First-principles data

HSE06 ΔSCF on r2SCAN+rVV10 geometries gives a surface Zr atom (bonded to 5 O, and to O of the adsorbate; 1.0 Å below the adsorbate-free surface's top heavy atom) beside reacted tBuOH (split into C4H9O (on Zr) and H (on O)) on bare monoclinic ZrO2(-111) (coverage 0.75 per nm²) (remark: its lab check passed, but had no case like this; other products may be lower; less sure for a transition metal in a compound) an E_B(Zr 3d5/2) − E_B(substrate Zr 3d5/2) of -0.13 eV.